DFT results

crystal  symmetry  case  functional  remark  result
monoclinic Ge<sub>7</sub>Si<sub>3</sub>  Cm  neutral point defect Vac<sub>Ge</sub> (site 3 of 7), in the germanium-rich limit, using a cell of 30 atoms  LDA  doubtful: it includes the strain energy of another functional's geometry  energy of formation 3.5 eV
Al3InP2Sb2  Cm  (010) surface, 8.4 Å film  HSEsol  -  EA 4.0 eV
orthorhombic WNbGe<sub>2</sub>Si<sub>2</sub>(010) surface  Amm2  7.0 Å thick layer  PBEsol  -  electronic DOS in a window of about ±0.2 eV centered on the Fermi energy 0.699 states/eV per atom
orthorhombic Al<sub>3</sub>AsSb<sub>2</sub>(010) surface  Imm2  6.4 Å thick layer  PBEsol  doubtful: the gap is so narrow that the bands may be crossed or inverted  theoretical E<sub>g</sub>^dir 0.294 eV